Calculated properties

Task: estimate the PBEsol on HSE06 geometries result for the N(O) defect in bixbyite In2O3 (charge 0, spin 1/2, about C1 symmetry, nucleus: In with 1 N at 2.13 Å and 5 O at 2.17 to 2.25 Å, 2.13 Å from the atom with the most spin) (remark: the isotropic part lacks core polarization).
Answer: ¹¹⁵In isotropic hyperfine constant -196 MHz and axial hyperfine parameter b for indium-115 (with A∥ = a + 2b) -0.70 MHz

Task: estimate the r2SCAN on HSE06 geometries result for the Vac(Zn) defect in ZnGaInO4 (P2/m) (Ga and Zn ordered in rows, charge -1, spin 1/2, about Cs symmetry, nucleus: In with 6 O at 2.14 to 2.21 Å, 3.98 Å from the atom with the most spin) (remark: this charge is never the stable one; the isotropic part lacks core polarization).
Answer: ¹¹⁵In isotropic hyperfine constant -17.1 MHz and axial hyperfine parameter b for indium-115 (with A∥ = a + 2b) -0.17 MHz